Simulation summary

## Te4Sb3AsBr4 (space group Cm)
DFT (LDA) results
computed smallest direct gap: 0.637 eV